First-principles data

| Crystal | Symmetry | Theory | Volume [Å³ per atom] |
|---|---|---|---|
| Pd2Au5Al | #55 | r2SCAN meta-GGA | 16 |
| CaMg2Pt | Pnma | r2SCAN meta-GGA | 22 |